A S_Cl center in LaCl3 (P-3, #147) (1 in 18) was studied in GGA-PBE, where its net spin moment of the cell equals 1 μB and its largest spin moment on one atom equals 0.655 μB.

As measured, GeO2 (amorphous) has an optical gap of 5.63 eV. beta-quartz GeO2 (P6222) was studied in HSE06@PBE, where its calculated band gap equals 5.1 eV.